DFT results

With HSE06, we obtain for Y on Zr's site next to a vacancy of O in monoclinic ZrO2 (space group P21/c) (in its lowest form at each charge) (remark: not checked against measurements) a lowest eigenvalue of the elastic dipole tensor in charge state +1, with the Fermi level at the VBM (positive for lattice expansion) of 4.0 eV, an intermediate principal component of the defect elastic dipole in charge state +1, Fermi energy at the valence-band maximum, positive for a defect that expands the host of 6.6 eV and a P$_{1}$ in the +1 charge state for E$_{F}$ = E$_{v}$ (elastic dipole principal values ordered P$_{1}$ ≥ P$_{2}$ ≥ P$_{3}$, positive for dilatation of the crystal) of 8.1 eV.

Calculations on the complex formed by an Al dopant on a Si site and a vanadium dopant on a Si site in 4H-SiC (in its lowest form at each charge) with HSE06 (remark: the pair may not be bound; not checked against measurements) yield a lowest eigenvalue of the elastic dipole tensor in charge state -2, with the Fermi level at the VBM (positive for lattice expansion) of 13.8 eV, an intermediate principal component of the defect elastic dipole in charge state -2, Fermi energy at the valence-band maximum, positive for a defect that expands the host of 13.8 eV and a P$_{1}$ in the -2 charge state for E$_{F}$ = E$_{v}$ (elastic dipole principal values ordered P$_{1}$ ≥ P$_{2}$ ≥ P$_{3}$, positive for dilatation of the crystal) of 17.0 eV.

Calculations on Al on Ge's site next to a vacancy of Ge in diamond-cubic Ge (space group Fd-3m) (in its lowest form at each charge) with DD-r²SCAN yield a lowest eigenvalue of the elastic dipole tensor in charge state -3, with the Fermi level at the VBM (positive for lattice expansion) of -26.4 eV, an intermediate principal component of the defect elastic dipole in charge state -3, Fermi energy at the valence-band maximum, positive for a defect that expands the host of -3.9 eV and a P$_{1}$ in the -3 charge state for E$_{F}$ = E$_{v}$ (elastic dipole principal values ordered P$_{1}$ ≥ P$_{2}$ ≥ P$_{3}$, positive for dilatation of the crystal) of -3.9 eV.

With HSE06, we obtain for the Ca–Si complex ($\mathrm{Ca_{Ga}}$–$\mathrm{Si_{Ga}}$) in beta-Ga$_{2}$O$_{3}$ (space group C2/m) (in its lowest form at each charge) (remark: the supercell may bias an open shell's anisotropy; not checked against measurements) a lowest eigenvalue of the elastic dipole tensor in charge state +1, with the Fermi level at the VBM (positive for lattice expansion) of 5.1 eV, an intermediate principal component of the defect elastic dipole in charge state +1, Fermi energy at the valence-band maximum, positive for a defect that expands the host of 9.9 eV and a P$_{1}$ in the +1 charge state for E$_{F}$ = E$_{v}$ (elastic dipole principal values ordered P$_{1}$ ≥ P$_{2}$ ≥ P$_{3}$, positive for dilatation of the crystal) of 14.3 eV.

Calculations on the F–Hf complex ($\mathrm{F_{O}}$–$\mathrm{Hf_{Ge}}$) in alpha-quartz GeO$_{2}$ (in its lowest form at each charge) with HSE06 (remark: not checked against measurements) yield a lowest eigenvalue of the elastic dipole tensor in charge state +1, with the Fermi level at the VBM (positive for lattice expansion) of -1.2 eV, an intermediate principal component of the defect elastic dipole in charge state +1, Fermi energy at the valence-band maximum, positive for a defect that expands the host of 3.8 eV and a P$_{1}$ in the +1 charge state for E$_{F}$ = E$_{v}$ (elastic dipole principal values ordered P$_{1}$ ≥ P$_{2}$ ≥ P$_{3}$, positive for dilatation of the crystal) of 7.3 eV.

With r2SCAN, we obtain for the C–C complex ($\mathrm{C_{B}}$–$\mathrm{C_{B}}$) in BN (space group F$\bar{4}$3m) (in its lowest form at each charge) (remark: not checked against measurements) a lowest eigenvalue of the elastic dipole tensor in charge state +1, with the Fermi level at the VBM (positive for lattice expansion) of -7.6 eV, an intermediate principal component of the defect elastic dipole in charge state +1, Fermi energy at the valence-band maximum, positive for a defect that expands the host of -7.1 eV and a P$_{1}$ in the +1 charge state for E$_{F}$ = E$_{v}$ (elastic dipole principal values ordered P$_{1}$ ≥ P$_{2}$ ≥ P$_{3}$, positive for dilatation of the crystal) of 15.0 eV.

Calculations on the Hf–vacancy complex ($\mathrm{Hf_{Y}}$–$\mathrm{V_{O}}$) in bixbyite Y$_{2}$O$_{3}$ (in its lowest form at each charge) with HSE06 (remark: the supercell may bias an open shell's anisotropy; not checked against measurements) yield a minimum principal component of the elastic dipole tensor for q = 0 (positive = expansive) of -6.6 eV, a middle principal value of the elastic dipole tensor P$_{ij}$ at q = 0 (positive = expands the crystal) of -4.2 eV and a largest principal value of the elastic dipole tensor in charge state 0 (positive for lattice expansion) of -2.1 eV.

With DD-r²SCAN, we obtain for the Ag–Si complex ($\mathrm{Ag_{Zn}}$–$\mathrm{Si_{Zn}}$) in zincite (ZnO) (in its lowest form at each charge) (remark: not checked against measurements) a lowest eigenvalue of the elastic dipole tensor in charge state +1, with the Fermi level at the VBM (positive for lattice expansion) of 4.2 eV, an intermediate principal component of the defect elastic dipole in charge state +1, Fermi energy at the valence-band maximum, positive for a defect that expands the host of 4.7 eV and a P$_{1}$ in the +1 charge state for E$_{F}$ = E$_{v}$ (elastic dipole principal values ordered P$_{1}$ ≥ P$_{2}$ ≥ P$_{3}$, positive for dilatation of the crystal) of 7.4 eV.